Simulation summary

Formula; Space group; System; Theory; Remark; Result
Mg3WN3; Cmcm; (001) surface, 11.1 Å film; BLYP; -; density of states within about 0.2 eV of the Fermi level 0.201 states/eV per atom
Fe3Ge(311) slab; Pm-3m; film thickness 4.3 Å; HSE; doubtful: the cells may differ in a second way, such as a distortion that only some of them made, so their differences needn't come from the stated change; "density of states within about 0.2 eV of the Fermi level 0.317 states/eV per atom; spin polarisation near the Fermi level -4.57 %; largest spin moment on one atom 3.158 μB"
SnNi2Y2(100) slab; P4/mbm; film thickness 10.9 Å; WC; -; density of states within about 0.2 eV of the Fermi level 0.561 states/eV per atom
ZrTiAs2; P63mc; (11-20) surface, 3.7 Å film; r²SCAN; -; density of states within about 0.2 eV of the Fermi level 0.551 states/eV per atom
Ga2PtCa(001) slab; Cmcm; film thickness 13.8 Å; GGA-PBEsol; doubtful; density of states within about 0.2 eV of the Fermi level 0.468 states/eV per atom
Ga3PdIr2(110) slab; P4/mmm; film thickness 4.1 Å; r²SCAN+D3(BJ)+SOC; -; density of states within about 0.2 eV of the Fermi level 0.844 states/eV per atom
Sc4CS3(100) slab; I4/mmm; film thickness 10.1 Å; GGA-PBEsol; -; density of states within about 0.2 eV of the Fermi level 0.330 states/eV per atom
Au2ZrMg3(110) slab; Pmc2_1; film thickness 4.0 Å; HISS; doubtful; density of states within about 0.2 eV of the Fermi level 0.693 states/eV per atom
SnInZn2Ba; -; thin film exposing the (100) face, thickness: approx. 9 Å, indexing: ordered cell; vdW-DF-C09; doubtful; density of states within about 0.2 eV of the Fermi level 0.387 states/eV per atom
CoFe2Mn2; R3m; -; GGA-PBEsol; -; "density of states within about 0.2 eV of the Fermi level 1.544 states/eV per atom; shear modulus (Hill average) 167.9 GPa; Young's modulus (Hill average) 426.7 GPa; elastic constant C11 572.9 GPa; elastic constant C12 211.6 GPa; elastic constant C13 146.9 GPa"
SrCuO2; Cmcm; (100) surface, 3.6 Å film; HSE; -; density of states within about 0.2 eV of the Fermi level 0.234 states/eV per atom
AlFeMn(100) slab; P4/nmm; film thickness 7.0 Å; rev-vdW-DF2; -; "density of states within about 0.2 eV of the Fermi level 0.925 states/eV per atom; spin polarisation near the Fermi level -1.12 %; largest spin moment on one atom 3.142 μB"
Au2PdHf(001) slab; Pmmn; film thickness 20.0 Å; r²SCAN; -; density of states within about 0.2 eV of the Fermi level 0.434 states/eV per atom
CoIr(0001) slab; R-3m; film thickness 8.3 Å; DFT-LDA; -; "density of states within about 0.2 eV of the Fermi level 1.667 states/eV per atom; spin polarisation near the Fermi level -33.21 %; largest spin moment on one atom 1.732 μB"
La3Ga3Ge; Imm2; (010) surface, 6.6 Å film; HSE; -; density of states within about 0.2 eV of the Fermi level 0.708 states/eV per atom
Ta2TiHfGe2(100) slab; I4mm; film thickness 7.6 Å; HSE; -; density of states within about 0.2 eV of the Fermi level 0.738 states/eV per atom
In2Ti3Se6(010) slab; C2/m; film thickness 10.6 Å; GGA-PBEsol; -; density of states within about 0.2 eV of the Fermi level 0.479 states/eV per atom
ZrZn2Ge2(001) slab; Cmcm; film thickness 3.8 Å; r²SCAN+SOC; doubtful; density of states within about 0.2 eV of the Fermi level 0.437 states/eV per atom
Sc2ZnN; Cmcm; (001) surface, 8.8 Å film; r²SCAN; -; density of states within about 0.2 eV of the Fermi level 0.691 states/eV per atom
Ta3Ru2Al; P4/mmm; (110) surface, 4.2 Å film; r²SCAN; -; density of states within about 0.2 eV of the Fermi level 0.994 states/eV per atom
MoV6(11-20) slab; R-3; film thickness 11.1 Å; SCAN+rVV10; -; density of states within about 0.2 eV of the Fermi level 1.439 states/eV per atom
NbV4W5; P4/mmm; (110) surface, 4.4 Å film; HSE; -; density of states within about 0.2 eV of the Fermi level 0.961 states/eV per atom
Ru3Cr(001) slab; Pmmn; film thickness 4.6 Å; optB88-vdW; -; density of states within about 0.2 eV of the Fermi level 1.344 states/eV per atom
FeCo3Ga2; P4/mmm; (101) surface, 10.8 Å film; vdW-DF-cx; -; "density of states within about 0.2 eV of the Fermi level 0.744 states/eV per atom; spin polarisation near the Fermi level -21.78 %; largest spin moment on one atom 2.894 μB"